Simulation summary

With r2SCAN+rVV10, we obtain for polar o-Hf0.5Zr0.5O2 with 6.25% of the cations replaced by Er and 1.56% of the O sites left vacant as compensation ((001) film, in-plane biaxial strain +2%, a single quasi-random Hf15Zr15Er2O63 configuration) (remark: not checked against measurements) a unit-cell edge length a of 5.366 Å, a unit-cell parameter b of 5.156 Å and a cell length c of 5.030 Å. Calculations on an isolated neutral H–C atom pair (most stable electronic state found within the spin-unrestricted approach) with scalar-relativistic MP2 (remark: unlike r2SCAN's) yield a twice the total spin projection (2S_z) at 0.6 Å of 1, a twice the total spin projection (2S_z) at 0.7 Å of 1 and a twice the total spin projection (2S_z) at 0.8 Å of 1. With ωB97X-D3(BJ), we obtain for gaseous BH2I a dipole moment of 0.52 D. Calculations on an O atom (bonded to 3 In; 2.94 Å from the defect) at an O vacancy holding one H (charge -1; as H on metal; the missing O was bonded to 1 In, 1 Ga and 2 Zn; nearest metals In at 1.4 Å, In at 2.1 Å, In at 2.1 Å, Zn at 3.0 Å and Ga at 3.4 Å) in amorphous mixed oxide of indium, gallium and zinc in the atomic proportions 4:2:3 with r²SCAN (remark: not checked against measurements; a learned potential made the glass; metals trap two of the electrons, and in HSE06 such forms are almost never as stable as charge +1; without the cell's charged background, about 0.2 eV higher per unit of positive charge; with the core hole its sign may differ) yield an O 1s XPS binding energy shift (initial-state approximation) referenced to the mean of all O sites in the defect-free film of -0.39 eV and a defect-induced initial-state shift in the O 1s binding energy of the same atom of -0.09 eV. Calculations on the surface reaction SiH3OC(CH3)(CHC(CH3)(O))_ads → acac_ads + SiH3_ads on Cu(111) (acac: acetylacetonate) with RPBE//rev-vdW-DF2 (remark: it probably has a faster way to split) yield an energy of the activated complex relative to the reactant in the gas phase of 1.46 eV. Calculations on an O atom (bonded to 3 Ga at 1.89 to 1.96 Å) in amorphous gallium zinc oxide with an atomic Ga:Zn ratio of 2:1 (pristine structure from quench run 2) with r2SCAN with semicore states (remark: such values missed their lab check; a learned potential made the glass) yield a ¹⁷O quadrupolar coupling constant C_Q of 4.36 MHz. With rev-vdW-DF2, we obtain for an ordered monolayer of the phosphonic acid C6H2F5O3P (R-PO(OH)2 → RPO3H* + H*, R = pentafluorophenyl, H* on a surface anion) on adsorbate-free Cu2O(111) (molecules packed at 2.15 per nm², 2 to a cell) (remark: this kind of calculation missed its lab check; such tilts were far too large; a non-stoichiometric surface may be more stable; a proton has passed between the heads, so the equation gives their average form; includes a rearrangement of the surface) an average tilt of the tails away from the perpendicular to the surface of 25 °. With r2SCAN on HSE06 geometries, we obtain for a N dopant on an O site paired with an Al vacancy in α-alumina (R-3c) (charge -1, spin 1/2, about C1 symmetry, nucleus: Al with 5 O at 1.76 to 2.10 Å and 1 N at 2.01 Å, 2.01 Å from the atom with the most spin) (remark: the isotropic part lacks core polarization) an a_iso(²⁷Al) of -22.3 MHz and a ²⁷Al dipolar hyperfine coupling b (A∥ = a_iso + 2b) of 0.66 MHz.